Task: estimate the PBEsol ΔSCF on r2SCAN+rVV10 geometries result for a surface Al atom (bonded to 5 O; 0.7 Å below the adsorbate-free surface's top heavy atom) beside reacted InMe3 (split into CH3In (on O) and 2 × CH3 (on Al)) on clean α-Al2O3(0001) slab (coverage 0.73 × 10¹⁴ cm⁻²) (remark: its lab check passed, but had no case like this; its calibration, in a metal, may not carry over; other products may be lower).
Answer: binding energy E_b of the aluminum 2p3/2 level with respect to the vacuum level of the surface without adsorbates (calibrated to one measured line) 78.35 eV